crystal & system & functional & remark & result \\
\hline
amorphous In-Zn mixed oxide with a molar In-to-Zn ratio of 1:5 & Zn atom (bonded to 4 O; 3.68 Å from the defect) at interstitial H (charge -1; as H on metal; nearest metals Zn at 1.6 Å, Zn at 1.8 Å, Zn at 2.2 Å, Zn at 3.3 Å and Zn at 3.3 Å) & LAK on r2SCAN geometries & such values missed their lab check; a learned potential made the glass; usually not the lowest form at this charge; includes a lasting rearrangement of the glass & ⁶⁷Zn quadrupole coupling constant (C_Q) 24.8 MHz \\
amorphous Ga-Zn mixed oxide with a molar Ga-to-Zn ratio of 1:1 & Zn atom (bonded to 4 O; 3.74 Å from the defect) at an O vacancy holding one H (charge +1; as H on metal; the missing O was bonded to 1 Ga and 2 Zn; nearest metals Zn at 1.6 Å, Zn at 1.9 Å, Ga at 2.8 Å, Ga at 3.2 Å and Ga at 3.4 Å) & LAK on r2SCAN geometries & such values missed their lab check; a learned potential made the glass; includes a lasting rearrangement of the glass; the sign means little, as η is near 1 & ⁶⁷Zn quadrupole coupling constant (C_Q) -11.1 MHz \\
amorphous InGaZnO_x (In/Ga/Zn molar ratio 1/2/1) & Zn atom (bonded to 5 O at 1.94 to 2.35 Å), pristine structure from quench run 8 & HSE06 on r2SCAN geometries & such values missed their lab check; a learned potential made the glass & ⁶⁷Zn quadrupole coupling constant (C_Q) 24.0 MHz \\
amorphous In-Ga-Zn oxide (In:Ga:Zn = 5:1:3) & Zn atom (bonded to 5 O at 2.00 to 2.48 Å), defect-free, quenched sample 6 & HSE06 on r2SCAN geometries & such values missed their lab check; a learned potential made the glass & ⁶⁷Zn quadrupole coupling constant (C_Q) 9.8 MHz \\
amorphous InGaZnO_x (In/Ga/Zn molar ratio 1/1/2) & Zn atom (neighbours O at 1.83, 1.90 and 1.92 Å; nearest metal Zn at 2.84 Å; 2.75 Å from the defect) at an O vacancy (charge +2; the missing O was bonded to 2 In and 2 Zn; nearest metals Zn at 1.8 Å, In at 2.3 Å, In at 2.3 Å, Zn at 2.8 Å and Ga at 3.3 Å) & LAK on r2SCAN geometries & such values missed their lab check; a learned potential made the glass & ⁶⁷Zn quadrupole coupling constant (C_Q) 57.1 MHz; asymmetry ηQ of the quadrupole coupling tensor 0.42 \\
amorphous Ga-Zn oxide (Ga:Zn = 2:1) & Zn atom (bonded to 4 O; 2.44 Å from the defect) at interstitial H (charge +1; as a hydroxyl; nearest metals Zn at 2.4 Å, Zn at 2.5 Å, Ga at 2.6 Å, Zn at 2.7 Å and Ga at 3.0 Å) & HSE06 on r2SCAN geometries & such values missed their lab check; a learned potential made the glass; includes a lasting rearrangement of the glass & ⁶⁷Zn quadrupole coupling constant (C_Q) 23.6 MHz \\
amorphous In-Zn mixed oxide with a molar In-to-Zn ratio of 5:1 & Zn atom (bonded to 5 O at 1.98 to 2.49 Å), pristine structure from quench run 7 & r2SCAN meta-GGA & such values missed their lab check; a learned potential made the glass & ⁶⁷Zn quadrupole coupling constant (C_Q) -16.7 MHz; asymmetry ηQ of the quadrupole coupling tensor 0.30 \\
amorphous Ga-Zn mixed oxide with a molar Ga-to-Zn ratio of 1:2 & Zn atom (bonded to 4 O; 3.27 Å from the defect) at interstitial H (charge -1; as H on metal; nearest metals Ga at 1.6 Å, Ga at 2.4 Å, Zn at 3.0 Å, Zn at 3.2 Å and Zn at 3.3 Å) & LAK on r2SCAN geometries & such values missed their lab check; a learned potential made the glass; usually not the lowest form at this charge; includes a lasting rearrangement of the glass; the sign means little, as η is near 1 & ⁶⁷Zn quadrupole coupling constant (C_Q) -18.2 MHz \\
amorphous In-Zn mixed oxide with a molar In-to-Zn ratio of 2:1 & Zn atom (neighbours O at 2.00, 2.01, 2.13 and 2.32 Å; H at 1.74 Å; nearest metal In at 3.11 Å; 1.74 Å from the defect) at an O vacancy with one H 3.3 Å away (charge -1; as H on metal; the missing O was bonded to 3 In and 1 Zn; the metals nearest to the vacant site are In at 1.8 Å, In at 1.9 Å, In at 2.0 Å, In at 3.4 Å and In at 3.5 Å) & r2SCAN meta-GGA & such values missed their lab check; a learned potential made the glass; metals trap two of the electrons, and in HSE06 such forms are almost never as stable as charge +1 & ⁶⁷Zn quadrupole coupling constant (C_Q) 12.2 MHz; asymmetry ηQ of the quadrupole coupling tensor 0.53 \\
amorphous InGaZnO_x (In/Ga/Zn molar ratio 2/1/2) & Zn atom (bonded to 4 O; 2.50 Å from the defect) at two interstitial H from a split H2 (charge 0; as one H on metal and a hydroxyl; the metals nearest to either H are In at 1.9 Å, Zn at 2.4 Å, Zn at 2.4 Å, Zn at 2.5 Å and Zn at 2.5 Å) & HSE06 on r2SCAN geometries & such values missed their lab check; a learned potential made the glass & ⁶⁷Zn quadrupole coupling constant (C_Q) -25.7 MHz \\
amorphous In-Zn mixed oxide with a molar In-to-Zn ratio of 1:3 & Zn atom (bonded to 4 O at 1.89 to 2.05 Å), pristine structure from quench run 7 & HSE06 on r2SCAN geometries & such values missed their lab check; a learned potential made the glass & ⁶⁷Zn quadrupole coupling constant (C_Q) -23.7 MHz \\
amorphous Ga-Zn mixed oxide with a molar Ga-to-Zn ratio of 1:5 & Zn atom (bonded to 4 O at 1.90 to 2.07 Å) (the higher in coupling of 2 such), pristine structure from quench run 3 & r2SCAN meta-GGA & such values missed their lab check; a learned potential made the glass & ⁶⁷Zn quadrupole coupling constant (C_Q) 27.1 MHz; asymmetry ηQ of the quadrupole coupling tensor 0.23 \\